Simulation summary

Crystal	Case	Theory	Remark	net growth per cycle (GPC) of Rh at 300 °C [atoms/nm²]
thermal ALD of Rh on Rh(111) from RhH(PF3)4, then CH3CH2OH	doses: 10 Pa for 2 s then 100 Pa for 10 s, with 5 s purges	a mean-field microkinetic model on optB88-vdW//rev-vdW-DF2 (worse than guessing on published processes)	this model missed its lab check; no growth of Rh, with solid C favoured; that may be false, as this functional puts deposition too far uphill; the precursor alone deposits more if its residues can form a compound	0.025